formula, case, theory, remark, 0 K dissociation energy [eV]
the gas-phase dissociation VO(NH2)⁺ → VO + NH2⁺, -, ωB97M-V//ωB97X-D3(BJ), not checked against measurements, 7.02
cleavage of free C2H5Cl⁺ into C2H5 and Cl with the charge retained on the Cl fragment, parent molecule: chloroethane, ωB97M-V//ωB97X-D3(BJ), not checked against measurements, 5.78
gas-phase dissociation SnCl2(OMe)⁺ → SnCl2⁺ + OCH3, -, ωB97M-V//ωB97X-D3(BJ), not checked against measurements, 2.87
the gas-phase dissociation RuMe(CO)2⁻ → Ru(CO)2 + CH3⁻, -, ωB97M-V//ωB97X-D3(BJ), "not checked against measurements; unsure, as CCSD(T) disagrees", 4.00
cleavage of free PtOF⁺ into PtO and F with the charge retained on the F fragment, -, ωB97M-V//ωB97X-D3(BJ), "not checked against measurements; unsure, as CCSD(T) disagrees", 10.46
gas-phase dissociation V(O)Me⁻ → VMe⁻ + O, -, ωB97M-V//ωB97X-D3(BJ), "not checked against measurements; unsure, as CCSD(T) disagrees", 6.76
the gas-phase dissociation YCl2⁻ → YCl⁻ + Cl, -, ωB97M-V//ωB97X-D3(BJ), not checked against measurements, 5.94
Cl loss from CoOCl⁺ to give CoO⁺ in the gas phase, -, ωB97M-V//ωB97X-D3(BJ), not checked against measurements; the double hybrid and the other functionals disagree; a ground state's spin is unsure, 1.50
gas-phase dissociation ZnMe(NMe2)⁺ → Zn(NMe2)⁺ + CH3, -, ωB97M-V//ωB97X-D3(BJ), not checked against measurements; a structure keeps a stray imaginary mode, 3.21
gas-phase dissociation SiCl2(AsH3)⁻ (in loosely held pieces) → SiCl(AsH3)⁻ (rearranged) + Cl, -, ωB97M-V//ωB97X-D3(BJ), not checked against measurements, 2.18
F loss from CuF2⁺ to give CuF⁺ in the gas phase, -, ωB97M-V//ωB97X-D3(BJ), not checked against measurements; a ground state's spin is unsure, 1.01
the gas-phase dissociation AlH(NEtMe2)⁻ (in loosely held pieces) → AlH⁻ + NEtMe2, -, ωB97M-V//ωB97X-D3(BJ), not checked against measurements; more diffuse functions might bind the anion more; the ion is at best metastable; a dipole-bound anion wouldn't show in this basis, 0.19
loss of H⁻ from gaseous AsH2I⁻ to give AsHI, -, ωB97M-V//ωB97X-D3(BJ), not checked against measurements, 3.46
Br loss from MoClBr⁺ to give MoCl⁺ in the gas phase, -, ωB97M-V//ωB97X-D3(BJ), not checked against measurements, 2.64
PbBr⁻ + Br dissociation channel of isolated PbBr2⁻, -, ωB97M-V//ωB97X-D3(BJ), not checked against measurements, 3.42
gas-phase dissociation GaMe3(NH3)⁻ (in loosely held pieces) → GaMe3⁻ + NH3, -, ωB97M-V//ωB97X-D3(BJ), not checked against measurements; the ion is at best metastable; a dipole-bound anion wouldn't show in this basis, 0.18
the gas-phase dissociation B(SiCl3)Cl2⁺ → BCl2⁺ + SiCl3, -, ωB97M-V//ωB97X-D3(BJ), not checked against measurements, 1.10
gas-phase dissociation SiCpCl⁻ (rearranged) → SiCp⁻ (rearranged) + Cl, -, ωB97M-V//ωB97X-D3(BJ), not checked against measurements; a ground state's spin is unsure, 4.34
the gas-phase dissociation ZnEt(NMe2)⁻ → ZnEt⁻ + NMe2, -, ωB97M-V//ωB97X-D3(BJ), not checked against measurements; the ion is at best metastable, 1.83
gas-phase dissociation AlH(vinyl)⁺ → Al(vinyl) + H⁺, -, ωB97M-V//ωB97X-D3(BJ), not checked against measurements, 8.78
cleavage of free AsO2⁺ into AsO and O with the charge retained on the O fragment, -, ωB97M-V//ωB97X-D3(BJ), not checked against measurements, 6.82
gas-phase dissociation Sn(iPr)(NMe2)3⁻ → Sn(iPr)(NMe2)2⁻ + NMe2, -, ωB97M-V//ωB97X-D3(BJ), not checked against measurements, 0.54
the gas-phase dissociation BiOCl⁻ → BiO + Cl⁻, -, ωB97M-V//ωB97X-D3(BJ), not checked against measurements, 1.42
InBr⁻ + O dissociation channel of isolated InOBr⁻, -, ωB97M-V//ωB97X-D3(BJ), not checked against measurements, 3.73